elpasolite Cs$_{2}$KGaF$_{6}$ by DFT-HSE06 -> calculated E$_{gap}$ 8.86 eV
MnGa2O4 (space group Fd-3m) by r2SCAN+U -> bulk modulus 185 GPa
Ti$_{5}$Ir(010) slab (space group Cmmm, orthorhombic) by DFT-r2SCAN -> adsorption energy of the undissociated CH$_{4}$ molecule with the r²SCAN meta-GGA -0.14 eV
La$_{3}$Mg$_{7}$In$_{4}$ (space group Immm, orthorhombic) by DFT-r2SCAN -> E$_{f}$ -0.38 eV atom⁻¹
CuAu3 (space group I4/mmm), (112) surface by DFT-r2SCAN -> OH adsorption energy (r2SCAN) 0.47 eV, OOH adsorption energy (r2SCAN) 3.98 eV, E$_{ads}$(OH) − E$_{ads}$(OOH) (r2SCAN) -3.509 eV
AuCu3-type ScIn3 (space group Pm-3m) by r2SCAN+rVV10 -> mass per unit volume 7.26 g/cm^3, cohesive energy E$_{c}$ 3.45 eV atom⁻¹, D(E$_{F}$) 0.51 per eV per atom
NaGdCu$_{2}$P$_{2}$ (space group P$\bar{3}$m1, trigonal) by DFT-r2SCAN (remark: the magnetic order is undecided) -> maximum local magnetic moment 7.02 Bohr magnetons, saturation magnetisation μ_0M_s 0.76 T, absolute value of the spin polarization at E$_{F}$ 32 %, energy by which FM order is favored over the best competing order 0.0 meV per magnetic atom
NaBaYF6 (space group P3), (10-11) surface by DFT-r2SCAN -> γ$_{surf}$ 0.44 J/m^2
NaNd3MnTi3O12 (space group P1), (11-1) surface by DFT-r2SCAN -> γ$_{surf}$ 1.30 J/m^2
ordered MgTe$_{0.25}$Se$_{0.75}$ (space group R3m, rhombohedral) by DFT-HSE06 -> calculated smallest direct band-gap energy E$_{g}$,dir 2.44 eV, calculated energy gap including spin-orbit interaction 2.15 eV, mass per unit volume 3.41 g/cm^3, E$_{hull}$ (compound itself excluded from the hull) 24 meV atom⁻¹
CaCuP (space group P6$_{3}$/mmc, hexagonal) by DFT-r2SCAN -> bulk modulus 80 GPa
YCuAl2 (space group R-3m), (01-12) surface by RPBE -> ΔE_C (RPBE) 2.29 eV
lithium thioantimonate (Li$_{3}$SbS$_{4}$) (space group Pmn2$_{1}$, orthorhombic) by derived from HSE06, and from the study of self-trapping (r2SCAN, with the carrier's self-interaction removed), with any spin-orbit correction -> calculated E$_{g}$ (incl. any SOC shift) − STH level depth 2.10 eV
CuPt-ordered InSb$_{0.5}$As$_{0.5}$(01$\bar{1}$8) slab (space group R3m, rhombohedral) by r2SCAN+rVV10 -> γ$_{surf}$ 0.59 J/m^2
MgZn$_{2}$Te$_{3}$ (space group Cc, monoclinic) by DFT-HSE06 -> calculated E$_{gap}$ 2.59 eV
HfPt$_{5}$Al (space group P4/mmm, tetragonal) by DFT-r2SCAN -> mass per unit volume 17.37 g/cm^3, E$_{hull}$ (compound itself excluded from the hull) 16 meV atom⁻¹, cohesive energy E$_{c}$ 6.51 eV atom⁻¹, D(E$_{F}$) 0.29 per eV per atom
AgZnGaTe$_{3}$ (space group I$\bar{4}$2d, tetragonal) by r2SCAN+rVV10 -> calculated E$_{gap}$ 0.89 eV
AgAu2InSb2 (space group Cmcm) by r2SCAN+rVV10 -> mean atomic volume 23.0 Å^3/atom
KHgSb (space group P6$_{3}$/mmc, hexagonal) by DFT-r2SCAN -> E$_{f}$ -0.47 eV atom⁻¹
molybdenum iron boride (Mo$_{2}$FeB$_{2}$) (space group P4/mbm, tetragonal), (201) slab by DFT-r2SCAN (remark: on (201), nearest to Fe and Mo) -> energy of dissociatively adsorbed H$_{2}$O with adjacent fragments, using the r²SCAN functional -1.13 eV
titanium diarsenide (TiAs$_{2}$) (space group Pnnm, orthorhombic) by DFT-PBEsol -> mean atomic volume 16.7 Å^3/atom
ordered Mg$_{0.8}$Zn$_{0.2}$O (space group I4/m, tetragonal) by DFT-r2SCAN -> bulk modulus 172 GPa
TiMoC$_{2}$ (space group R$\bar{3}$m, rhombohedral), dilute solid solution of bromine by DFT-r2SCAN -> solution energy of Br on the C site 2.78 eV, C-site substitutional solution enthalpy of Br at solute saturation 4.16 eV, misfit volume of substitutional bromine on the carbon sublattice 17.2 Å^3
half-Heusler DyPtBi, point defect Cl$_{i}$ by DFT-r2SCAN (remark: 4f moments left out) -> Cl binding energy (one added atom) 0.40 eV, volume occupied by a single inserted Cl atom 16.4 Å^3, net cell magnetic moment change ΔM for one added Cl atom 0.00 Bohr magnetons